Calculated properties

When the reaction N-H* + Ru(EtCp)2 → N-Ru(EtCp)* + EtCpH (Ru(EtCp)2 = bis(ethylcyclopentadienyl)ruthenium) at a full inhibitor layer of butylamine (bound by BuNH2 → C4H11N*; 1.7 per nm²), less one molecule per cell, on amorphous Si3N4 surface with 4.3 NH2 nm⁻² and 4.3 NH nm⁻² (surface cell area 1.16 nm²) is calculated with HSE06-D3(BJ)//r²SCAN+rVV10 (remark: not checked against measurements; its edge-sharing tetrahedra may be unusually reactive; one patch of a glass that a learned potential made; the separated products may be too high; the slab has a lower form), the ΔE_rxn (separated reactants → separated products) is 1.49 eV.

We ran LAK on r²SCAN geometries on an O atom (bonded to 1 In and 2 Ga; 3.26 Å from the defect) at an O vacancy (charge +2; the missing O was bonded to 1 Ga and 2 Zn; nearest metals Zn at 2.1 Å, Zn at 3.1 Å, Zn at 3.3 Å, Zn at 3.4 Å and In at 3.4 Å) in InGaZnO4 in a low-density amorphous state at 5.24 g/cm³ (remark: such values missed their lab check; a learned potential made the glass; includes a lasting rearrangement of the glass) and found that its ¹⁷O quadrupolar coupling constant C_Q is 6.27 MHz.